Computed values

Compound & Symmetry & Case & Functional & Theoretical band gap [eV] & experiment \\
\hline
VTi2Si2 & P4/mbm & -1% uniaxial strain parallel to [110] & MS2 & 0.00 & - \\
SnMg3S4 & P4/mmm & [100]–[001] shear strain: +5.4% & HSE06 & 0.00 & - \\
Ni2PtCoFe2 & P4mm & under biaxial strain of -0.8% in the (110) plane & mTASK & 0.00 & - \\
AlAs & P42/mnm & -3.6% uniaxial strain along [110], other dimensions held & PBEsol & 1.14 & unstrained AlAs (cubic, F-43m): band gap = 2.16 eV (indirect) \\